Ta3B2 (P4/mbm) / AM05 / density of states within about 0.2 eV of the Fermi level 0.262 states/eV per atom